Simulation summary

DFT-PBEsol run on RbAu5 (space group P6/mmm) finished: ρ × λ parallel to the c axis = 14.68 10⁻¹⁶ Ω m²
DFT-PBEsol run on Be5Hf (space group P6/mmm) finished: ρ × λ parallel to the c axis = 20.06 10⁻¹⁶ Ω m²
DFT (r2SCAN) run on NiRh2Zn3 (space group P4/mmm, No. 123) finished: ρ × λ parallel to the c axis = 13.79 10⁻¹⁶ Ω m²
BLYP run on BaLa (space group P-6m2, No. 187) finished: ρ × λ parallel to the c axis = 14.38 10⁻¹⁶ Ω m²
DFT (r2SCAN) run on Hf3TaPd2 (space group P4mm, No. 99), same cell size and shape as Hf3ZrPd2 finished: ρ × λ parallel to the c axis = 33.53 10⁻¹⁶ Ω m²
DFT (r2SCAN) run on MgZr3Ti2 (space group P4/mmm, No. 123) finished: ρ × λ parallel to the c axis = 26.43 10⁻¹⁶ Ω m²
DFT (r2SCAN) run on HfMo2C2N (space group P3m1) finished: ρ × λ parallel to the c axis = 392.2 10⁻¹⁶ Ω m²
DFT (r2SCAN) run on TiWZn4 (space group P4/mmm, No. 123) finished: ρ × λ parallel to the c axis = 40.48 10⁻¹⁶ Ω m²
DFT (r2SCAN) run on Zr2Cd (space group P6_3/mmc, No. 194), same cell size and shape as Zr2In finished: ρ × λ parallel to the c axis = 7.946 10⁻¹⁶ Ω m²
DFT (r2SCAN) run on SrPdCu2 (space group R-3m, No. 166) finished: ρ × λ parallel to the c axis = 26.62 10⁻¹⁶ Ω m²
DFT-PBEsol run on SrZn2Ag3 (space group P6/mmm, No. 191), same cell size and shape as SrMg2Ag3 finished: ρ × λ parallel to the c axis = 9.042 10⁻¹⁶ Ω m²
DFT (r2SCAN) run on NiCo2Si2 (space group P3m1, No. 156), same cell size and shape as NiCo2Ge2 finished: ρ × λ parallel to the c axis = 18.99 10⁻¹⁶ Ω m²
DFT (r2SCAN) run on SrPdAs (space group P63/mmc) finished: ρ × λ parallel to the c axis = 75.82 10⁻¹⁶ Ω m²
DFT-PBEsol run on Hf2C (space group P4_2/mnm, No. 136) finished: ρ × λ parallel to the c axis = 10.39 10⁻¹⁶ Ω m²
r²SCAN+rVV10 run on WPtAu (space group I4mm, No. 107), same cell size and shape as WPtNi finished: ρ × λ parallel to the c axis = 12.10 10⁻¹⁶ Ω m²
DFT-PBEsol run on Ti4CuAg (space group P4/mmm, No. 123), same cell size and shape as Ti4AuAg finished: ρ × λ parallel to the c axis = 21.02 10⁻¹⁶ Ω m²